Simulation summary

[RPBE//rev-vdW-DF2] dissociation of adsorbed CH3NC(CH2)NCH2 into adsorbed CH3NCCH2 and CH2N on the Si-terminated NiSi2(111) surface (remark: not checked against measurements): reaction energy E_rxn, non-interacting separate adsorbates = 0.18 eV
[CCSD(T)//ωB97X-D3(BJ)] the gas-phase dissociative electron attachment e⁻ + CrO2H2 → Cr(O)H2⁻ + O (remark: not checked against measurements; some of this molecule's thresholds have a large triples correction): thermochemical reaction threshold ΔE(0 K) = 3.45 eV